{"compound": "SrCoGe", "space_group": "I41md", "method": "r2SCAN meta-GGA", "G [GPa]": 30, "E-modulus [GPa]": 77}
{"compound": "Ga₅Al₁₅O₂₆", "space_group": "R-3m", "method": "r2SCAN meta-GGA", "calculated density [g/cc]": 3.88, "energy above the lowest-energy combination of other phases [meV atom⁻¹]": 104, "E_coh per atom [eV/atom]": 5.94}
{"compound": "YMo", "space_group": "C2/m", "method": "r2SCAN meta-GGA", "mean atomic volume [Å³ per atom]": 24.4}
{"compound": "LaNiGe3", "space_group": "I4mm", "method": "r2SCAN meta-GGA", "mean atomic volume [Å³ per atom]": 18.8}